At the DFT-r2SCAN level, hexagonal Zr4AgC3 in P63/mmc, No. 194 shows an Im ε_inter at ħω = 0.5 eV of 50, an Im ε_inter at ħω = 0.75 eV of 37, an Im ε_inter at ħω = 1 eV of 36, an Im ε_inter at ħω = 1.25 eV of 31, an Im ε_inter at ħω = 1.5 eV of 19 and an Im ε_inter at ħω = 2 eV of 14.
According to DFT-HSE06, monoclinic Na2SnS2F2 in C2/m, No. 12 has a calculated bandgap energy of 2.71 eV.